First-principles data

[r2SCAN] W3Se2Te4 [P-6m2], bromine incorporated on the selenium sublattice, substituted fraction x = 1/8 (remark: doubtful): net magnetic moment of the simulation cell (spin only) = 0.125 Bohr magnetons, largest on-site spin moment = 0.043 Bohr magnetons
[MS-B86bl] Cs4SSe [R-3m], nitrogen incorporated on the sulfur sublattice, substituted fraction x = 1/4: net magnetic moment of the simulation cell (spin only) = 1.002 Bohr magnetons, largest on-site spin moment = 0.605 Bohr magnetons